Computed values

IrCl on Al/Ir-terminated IrAl(110) with 4.9 preadsorbed I atoms/nm², cell cross-section 1.02 nm^2 / optB88-vdW//rev-vdW-DF2 (remark: the same calculation in rev-vdW-DF2 missed its lab check on clean surfaces) / ΔEf (vs. Ir(s), HCl(g), H₂(g)): -0.11 eV / adsorption energy relative to that on the clean surface (positive = destabilized): -0.07 eV
monoclinic O₂Zr [P2₁/c], Pb_Zr, total spin moment of 1 μB in the -1 charge state and 0 μB in the -2 charge state / HISS (remark: one charge is never the lowest (negative U); such barriers missed their lab check, and real ones can be far lower) / classical barrier to electron trapping by the defect in charge state -1, from configuration-coordinate curves: 0.55 eV / Marcus barrier for conduction-band electron capture by the -1 charge state: 0.53 eV